formula  symmetry  theory  net magnetic moment μ [μB per atom]
FeTaSi  No. 63  r2SCAN meta-GGA  0.00
La6PdSn2  P-62m  r2SCAN meta-GGA  0.00
MgNi3  R-3m  r2SCAN meta-GGA  0.32
MnCrVTi  No. 99  r2SCAN meta-GGA  0.49
V2O6As  No. 19  r²SCAN+U  0.33
PuMg2Ba3O9  No. 164  r2SCAN meta-GGA  0.07
Mn4ScAs2  No. 136  r2SCAN meta-GGA  0.00
MnYSrSe4  No. 11  r²SCAN+rVV10  0.00